DFT results

InSiO3 in P-31m / r2SCAN+D3(BJ)-ATM / energy of formation: -2.16 eV per atom
rhombohedral ordered IrAsSe0.75S0.25 in R3, #146 / WC (remark: doubtful: it includes the strain energy of another functional's geometry) / energy of formation: -0.56 eV per atom
tetragonal Ca1 Cl4 Cu2 in P-42m, #111 / r2SCAN / energy of formation: -1.39 eV per atom
InB3P2Sb2 in C2 / MACE-MPA-0 (machine-learned potential) / energy of formation: 0.21 eV per atom
tetragonal As1 Ba1 Pt2 in I-42d, #122 / OFR2 / energy of formation: -0.79 eV per atom
tetragonal Nb1 Pd2 V1 in P4/mmm, #123 / AM05 / energy of formation: -0.27 eV per atom
orthorhombic Br1 F3 K2 Pd1 in Amm2, #38 / AM05 / energy of formation: -2.01 eV per atom
tetragonal Mn3 Pt2 in P4/mmm, #123 / PBEsol (remark: not the ground state; doubtful) / energy of formation: -0.14 eV per atom
orthorhombic Au1 Nb3 in Cmmm, #65 / HSE06 (remark: doubtful: it includes the strain energy of another functional's geometry) / energy of formation: -0.11 eV per atom
orthorhombic Mo4 Ta1 Ti1 in Cmmm, #65 / r2SCAN-L / energy of formation: -0.17 eV per atom
CuInSn in P42/mmc / vdW-DF3-opt1 (remark: doubtful: it includes the strain energy of another functional's geometry) / energy of formation: -0.01 eV per atom
trigonal Al2 In4 P1 Sb5 in P3m1, #156 / r2SCAN / energy of formation: -0.24 eV per atom
trigonal Hf1 In1 N1 Zr1 in P-3m1, #164 / r2SCAN / energy of formation: -1.18 eV per atom
rhombohedral calcium titanate in R-3, #148 / HSE06 / energy of formation: -3.25 eV per atom [experiment: CaTiO3 (Pnma): formation enthalpy -1660.6 kJ/mol (298 K)]
hexagonal B4 Sc1 Ti1 in P6/mmm, #191, superlattice with 1/1 periodicity / HSE06 (remark: doubtful: it includes the strain energy of another functional's geometry) / energy of formation: -1.03 eV per atom
tetragonal Ag1 Al1 Hg2 Te4 in I-42m, #121 / OFR2 / energy of formation: -0.27 eV per atom
tetragonal Au2 Ni1 O2 Se2 Sr2 in I4/mmm, #139 / r2SCAN (remark: doubtful) / energy of formation: -1.35 eV per atom
cobaltite (cobalt sulfarsenide) / PET-OMat-S+D3(BJ) (machine-learned potential) / energy of formation: -0.59 eV per atom
trigonal Hf1 Re1 S2 Te2 in P3m1, #156 / LDA / energy of formation: -0.58 eV per atom
MgZn5TeSSe4 in Cm / r2SCAN+D3(BJ) (remark: doubtful: it includes the strain energy of another functional's geometry) / energy of formation: -0.86 eV per atom
cubic Ge1 O5 Sr3 in P-43m, #215 / PBEsol / energy of formation: -2.57 eV per atom
monoclinic ordered Hg0.25Zn0.75Te0.5S0.5 in Cm, #8 / AM05 / energy of formation: -0.39 eV per atom
NbAsP in P4/nmm / LDA / energy of formation: -0.64 eV per atom
Ga5P3As2 in Imm2 / SCAN (remark: doubtful: it includes the strain energy of another functional's geometry) / energy of formation: -0.42 eV per atom
monoclinic Be1 Cu1 In1 Se3 in Cm, #8 / r2SCAN+D4 (remark: doubtful: it includes the strain energy of another functional's geometry) / energy of formation: -0.65 eV per atom
hexagonal Ti5 Zr1 in P-62m, #189 / PET-OMAD-S (machine-learned potential) / energy of formation: 0.02 eV per atom
orthorhombic In2 S2 Se1 in Imm2, #44 / PBEsol / energy of formation: -0.52 eV per atom
KNa2BN2 in I4/mmm / HSE06 / energy of formation: -0.54 eV per atom
Hg3ZnTe4 in R3m / TPSS (remark: doubtful: it includes the strain energy of another functional's geometry) / energy of formation: -0.17 eV per atom
tetragonal Mn2 Pd1 Zr3 in P4/mmm, #123 / r2SCAN / energy of formation: -0.20 eV per atom
rhombohedral Cu2 Zn3 in R-3m, #166 / PET-MAD-S 1.6 (machine-learned potential) / energy of formation: -0.11 eV per atom [experiment: Cu2 Zn3 (phase not stated): formation enthalpy -16 kcal/mol (298 K)]
monoclinic Ba2 In1 Sb2 Tl1 in Cm, #8 / rev-vdW-DF2 / energy of formation: -0.70 eV per atom